First-principles data

| formula | space group | case | functional | remark | result |
|---|---|---|---|---|---|
| Sc<sub>2</sub>FeCo<sub>3</sub> | #166 | -1.6% (0001) biaxial strain | LDA | - | magnetic moment 0.3 μB per atom |
| Ba2CuO3 | Immm | +1.2% uniaxial strain along [010] | r2SCAN | - | volume 17 Å³ per atom |
| MgPbSe2 | I-42d | - | SCAN | - | hole mass (harmonic mean over directions) 0.708 m_e |
| MoPt4Ni3 | I4/mmm | at 6 GPa | r2SCAN | - | density of states within about 0.2 eV of the Fermi level 1.210 states/eV per atom |
| CaMgSb | #139 | - | PET-OMat-S (machine-learned potential) | - | bulk modulus 42 GPa |
| BaLaFeSbO6 | Cm | - | r2SCAN | - | density 6.818 g/cm³; mean distance to the nearest neighbour 2.107 Å; lattice constant a 9.935 Å; lattice constant b 5.757 Å; lattice constant c 5.701 Å; β of the conventional cell 124.8 ° |
| Ge<sub>3</sub>Si<sub>2</sub>C<sub>3</sub> | #42 | - | r2SCAN | - | formation energy 0.3 eV per atom |
| NaHgSe | #12 | +2% uniaxial deformation along [001] | PBEsol | - | theoretical smallest direct gap 1.226 eV |
| Pb3GeSi10 | R3m | - | PBEsol | - | formation energy 0.3 eV per atom |
| Pb5SnSTeSe4 | Cm | - | optB86b-vdW | doubtful: the gap is so narrow that the bands may be crossed or inverted | theoretical band gap 0.1 eV |
| MgHg<sub>2</sub>ZnSe<sub>4</sub> | #39 | - | N12 | - | electron effective mass 0.06 electron masses |
| FeSn<sub>4</sub> | #124 | +1.5% (001) biaxial strain | PBEsol | - | volume 22 Å³ per atom |
| ZrNbCAs | #156 | - | PET-MAD-S 1.6 (machine-learned potential) | - | transverse speed of sound in a polycrystal 3.922 km/s; elastic Debye temperature 520.6 K |
| Ag<sub>2</sub>HgSiSeTe<sub>3</sub> | #8 | ordered, space group Cm, 50% unlike pairs | r2SCAN | - | volume 31 Å³ per atom |
| TiNbO<sub>4</sub> | #12 | - | HSE06 | doubtful: it includes the strain energy of another functional's geometry | formation energy -2.9 eV per atom |
| W<sub>5</sub>Al | #12 | - | PET-OMat-S (machine-learned potential) | - | lowest optical phonon at the zone centre (negative if imaginary) 113.0 cm⁻¹ |